Simulation summary

compound	system	method	remark	log10 of the rate constant in s⁻¹ at 300 °C	log10 of the rate constant in s⁻¹ at 400 °C	log10 of the rate constant in s⁻¹ at 500 °C
hydrogen-passivated germanium (001) 2×1 surface at −3.0% strain parallel to the surface	reaction H* + H* → H2(g) (recombinative desorption) at the two atoms of one dimer (Ge-H and Ge-H), 2.41 nm² cell	transition-state theory on rev-vdW-DF2//r²SCAN+rVV10	r2SCAN+rVV10 missed its lab check on barriers	-2.5	-0.1	1.7